Computed values

PBEsol gives BrCl5CsTiTl (Imm2) a mean electron mass of 2.11 electron masses.

r2SCAN predicts that AlAuI4 (I-4) has a mean electron mass of 0.37 electron masses.

r2SCAN predicts that AgCl6Na (R-3) has a mean electron mass of 2.52 electron masses.

r2SCAN predicts that Hg3MgS4 (P-43m) has a mean electron mass of 0.10 electron masses.